First-principles data

Calculations on a neutral hydrogen interstitial defect (H_i) in Y3Pd2 in R-3, No. 148 (30-site supercell) with r²SCAN yield a density of electronic states g(E) within roughly 0.4 eV on either side of the Fermi level of 0.898 states/eV per atom.

With MS-PBEl, we obtain for Ga3NAsSb (010) in Imm2, No. 44 (film 3.9 angstroms in thickness) (remark: doubtful: the k-points may have missed a band edge, or a crossing of bands) a density of electronic states g(E) within roughly 0.2 eV on either side of the Fermi level of 0.057 states/eV per atom.

Calculations on iron substituting for niobium (Fe_Nb) in NbCo2 in Fd-3m, No. 227 (1/8 substitution) with HSE06 (remark: doubtful: it includes the strain energy of another functional's geometry) yield a ΔE_sub of -9.81 eV.

With r²SCAN+D3(BJ), we obtain for the (11-20) surface of HfTiPd4Al2 in P-6m2 (6.3 Å film) a density of electronic states g(E) within roughly 0.2 eV on either side of the Fermi level of 0.866 states/eV per atom.

Calculations on a neutral vacancy on the selenium sublattice (V_Se) (site 2 of 5) in Ta2Sn3Se10 in P-1, No. 2 (30-atom cell, chemical potentials of the pure elements) with HSE06+D3(BJ) (remark: doubtful: it includes the strain energy of another functional's geometry) yield a ΔE_f of 2.21 eV.

Calculations on palladium substituting for bismuth (Pd_Bi) (site 2 of 2) in SrBi2O4 in C2/m, No. 12 (1/8 substitution) with HSE06 (remark: doubtful) yield a theoretical largest spacing between adjacent energy levels near the Fermi level of 1.739 eV.

With LDA, we obtain for Pt5Pd (110) in P4/mmm, No. 123 (film 3.9 angstroms in thickness) (remark: doubtful: it includes the strain energy of another functional's geometry) an E_surf of 2.63 J m-2.

With LDA, we obtain for Cu3VSSe3 in R3m, No. 160 a harmonic average of the effective mass of holes over crystal directions of 0.587 m_0.

With PBEsol, we obtain for hafnium substituting for nickel (Hf_Ni) (site 1 of 2) in SrNi4O8 in R-3m, No. 166 (1/8 substitution) a lattice parameter a of 5.779 Å, a length of lattice vector c of 17.72 Å, a mean distance between the dopant and its 6 nearest neighbours of 2.053 Å and a volumetric strain based on volume per atom of 4.005 %.

Calculations on La4AgAu3Si4 in Imm2, No. 44 with r²SCAN (remark: doubtful: the cell and its end members may not have kept one structure) yield a mixing enthalpy with respect to P63/mmc LaAuSi and P63/mmc LaAgSi of 2.820 meV per atom.

With r²SCAN, we obtain for the (11-20) surface of LaTlSeTe in R3m (11.2 Å film) an E_surf of 0.55 J m-2.

Calculations on Cu3Au-type Ni3Sn with PBEsol+DMFT yield a highest long-lived on-site d-electron moment in the paramagnetic (PM) phase of 0.087 Bohr magnetons and a max. instantaneous d moment of 0.986 Bohr magnetons.

Calculations on CsAuSe2S in C2/c, No. 15 with HSE06 yield a shortest interatomic distance of 2.237 Å.

With MS0, we obtain for a (010) thin film of WPt2 (with a thickness of about 8 Å) a theoretical energy band gap of 0.00 eV.

With r²SCAN, we obtain for Y substituting for La (12-fold site) in La2Zn2Al3 in Cmcm (12.5% Y) a density of electronic states g(E) within roughly 0.4 eV on either side of the Fermi level of 0.488 states/eV per atom.

Calculations on a neutral copper interstitial defect (Cu_i) in Zn7S4Te3 in R3m, No. 160 (42-site supercell) with optPBE-vdW (remark: doubtful: the moment doesn't fit the electron count, so bands are partly filled on this k-mesh) yield a total spin magnetic moment of the cell of 0.695 Bohr magnetons and a maximum spin magnetic moment on a single atom of 0.072 Bohr magnetons.